crystal; system; functional; remark; result
*SiH2F → *SiHF + *H on the Co/Si-terminated CoSi(100) facet; -; optB88-vdW//rev-vdW-DF2; not checked against measurements; reaction energy with each species adsorbed separately 0.30 eV
HCN(ads) → CH(ads) + N(ads) on Si-terminated PtSi(011) (axes b < a < c); -; harmonic transition-state theory on rev-vdW-DF2; "this method missed its lab check on barriers; the surface itself rearranges; a much lower path may exist"; "lg(k_fwd/s⁻¹) at 200 °C -9.4; lg(k_fwd/s⁻¹) at 300 °C -5.6; lg(k_fwd/s⁻¹) at 400 °C -2.9; reactive sticking coefficient at 300 °C (log10) -12.6"
Cu(hfac) adsorbed on Cu(111); hfac: hexafluoroacetylacetonate; r²SCAN+rVV10//rev-vdW-DF2; the same calculation in rev-vdW-DF2 missed its lab check; formation energy relative to Cu(s), H2O(g), CH4(g), HF(g) and H2(g) 10.12 eV
bare NiSi (010) substrate (Pnma axes, b < a, c); "Cl atom (bonded to Mo, and to Si of the surface; one of 2 alike) of intact adsorbed MoCl5, surface coverage 0.89 nm⁻²"; r²SCAN on r²SCAN+rVV10 geometries; "the thin slab distorts; the surface is metastable, as it has a lower form; partly dissociated, with a bond stretched by over 18%; at best metastable, as a reacted form is lower"; "Bader atomic charge q(Cl) in the electronic ground state -0.69 e; Bader atomic charge q(Cl) in the core-hole final state, hole charge counted -0.09 e; Bader electron gain ΔN of the adsorbate in response to core ionization (overestimates the transferred charge) 0.53; range (max − min) of Cl 2p3/2 shifts over like atoms in the initial-state approximation 0.25 eV"